DFT results

formula; symmetry; theory; result
monoclinic CoNiO₂; C2/m; DFT-r2SCAN; "mass density 6.48 g/cm³; formation energy ΔEcp relative to the most competing phases 103 meV/atom; E_coh 4.85 eV/atom"
tetragonal AlGaZrSi; I4̄m2; DFT-r2SCAN; "mass density 5.41 g/cm³; formation energy ΔEcp relative to the most competing phases 83 meV/atom; E_coh 4.65 eV/atom; density of states at the Fermi level 0.42 per eV per atom"
orthorhombic GaCo₄La; Cmmm; DFT-r2SCAN; "mass density 7.96 g/cm³; formation energy ΔEcp relative to the most competing phases 86 meV/atom; E_coh 4.42 eV/atom; density of states at the Fermi level 0.50 per eV per atom"
AlRhTe4; P2/m; r2SCAN+D4; "mass density 7.01 g/cm³; formation energy ΔEcp relative to the most competing phases 78 meV/atom; density of states at the Fermi level 0.42 per eV per atom"
hexagonal Sn₃ZnY₅; P6₃/mcm; DFT-r2SCAN; "mass density 6.02 g/cm³; formation energy ΔEcp relative to the most competing phases 27 meV/atom; E_coh 4.32 eV/atom; density of states at the Fermi level 0.68 per eV per atom"
Ba5Zn2(BO3)4F2; C2/c; DFT-r2SCAN; "mass density 5.00 g/cm³; formation energy ΔEcp relative to the most competing phases -8 meV/atom; E_coh 5.87 eV/atom"
monoclinic Al₂Ge₅O₁₃; P2/m; r2SCAN+rVV10; "mass density 5.52 g/cm³; formation energy ΔEcp relative to the most competing phases 11 meV/atom; E_coh 5.50 eV/atom"
trigonal Hf₉Al₂Hg₂N₆; P3̄m1; DFT-r2SCAN; "mass density 12.66 g/cm³; formation energy ΔEcp relative to the most competing phases 33 meV/atom; E_coh 6.26 eV/atom; density of states at the Fermi level 0.25 per eV per atom"
Zr8TiTa3Pd32Al14; Cmm2; DFT-r2SCAN; "mass density 9.24 g/cm³; formation energy ΔEcp relative to the most competing phases 51 meV/atom; E_coh 5.19 eV/atom; density of states at the Fermi level 0.43 per eV per atom"
Hg2CdS3; Cmc21; r2SCAN+rVV10; "mass density 6.64 g/cm³; formation energy ΔEcp relative to the most competing phases 32 meV/atom; E_coh 2.40 eV/atom"
orthorhombic Bi₂Al₂Ru₆Ti₆K; Amm2; DFT-r2SCAN; "mass density 7.11 g/cm³; formation energy ΔEcp relative to the most competing phases 70 meV/atom; E_coh 5.28 eV/atom; density of states at the Fermi level 0.48 per eV per atom"
Sr3As2O6; R3c; DFT-r2SCAN; "mass density 4.70 g/cm³; E_coh 4.90 eV/atom"
BaHf6Ta2Sb4S24; P-1; DFT-r2SCAN; "mass density 4.94 g/cm³; formation energy ΔEcp relative to the most competing phases 28 meV/atom; E_coh 4.99 eV/atom"
tetragonal Pd₂CsSi₂; I4/mmm; DFT-r2SCAN; "mass density 5.27 g/cm³; formation energy ΔEcp relative to the most competing phases 131 meV/atom; E_coh 3.99 eV/atom; density of states at the Fermi level 0.42 per eV per atom"
2H-vanadium diselenide; P6₃/mmc; r2SCAN+rVV10; "mass density 5.61 g/cm³; formation energy ΔEcp relative to the most competing phases 6 meV/atom; E_coh 4.30 eV/atom"
triclinic Cr₂₅In₄Zn₇₅N₁₀₄; P1; DFT-r2SCAN; "mass density 5.66 g/cm³; formation energy ΔEcp relative to the most competing phases 21 meV/atom; E_coh 3.63 eV/atom"